When Sn at an Hf site in a-Hf<sub>41</sub>Si<sub>11</sub>N<sub>48</sub> (average over sites) is calculated with RPBE on r2SCAN geometries (remark: not checked against measurements; a learned potential made the glass; some hops differ from the host atom's; sites were chosen for an easy hop of the host's atom), the vacancy binding energy, E<sub>b</sub>, with a neighbouring Hf vacancy (positive if attractive) is 0.15 eV.